Calculated properties

| Compound | Space group | Functional | Result |
|---|---|---|---|
| inverse spinel Fe2MgO4 | Imma, orthorhombic | r2SCAN+U | electron DOS mass mde 2.0 mₑ; CB effective density of states at 300 K 6.8e+19 per cm³; separation between the lowest conduction band and the next one of the same spin 0.34 eV; exchange splitting between the conduction band minima of the two spin channels 0.62 eV; hole mass 1.6 mₑ; hole DOS effective mass 1.1 mₑ |
| CaSe2O5 | Pbca | r2SCAN shifted to the HSE06 gap | refractive index n (λ → ∞) 1.85; ion-clamped dielectric constant 3.41; index of refraction at 589 nm 1.88; zero-frequency electronic birefringence Δn(0) 0.122; birefringence Δn at 589 nm 0.134; Abbe number 34 |